VTi$_6$Sb [Amm2] by DFT-r2SCAN => crystallographic density D$_x$ 5.45 g/cm³
Ba6ZnIn5 [Cmmm] by DFT-r2SCAN => crystallographic density D$_x$ 5.32 g/cm³
Y3Sc3RuTe2 [P-62m] by DFT-r2SCAN => crystallographic density D$_x$ 5.68 g/cm³
GaNiSc$_4$ [P2$_1$/m] by DFT-r2SCAN => crystallographic density D$_x$ 4.35 g/cm³
Pd$_4$Sr$_2$Sb$_3$P [P$\bar{4}$m2] by DFT-r2SCAN => crystallographic density D$_x$ 7.44 g/cm³
AlFe$_6$Ge [P4/mmm] by DFT-r2SCAN => crystallographic density D$_x$ 7.44 g/cm³
Pd$_3$S [I$\bar{4}$] by DFT-r2SCAN => crystallographic density D$_x$ 9.75 g/cm³; vs experimental value: Pd3S (Ama2): density = 9.58 g/cm³ (single crystal)
Tb5Tl3 [I4/mcm] by DFT-r2SCAN => crystallographic density D$_x$ 10.2 g/cm³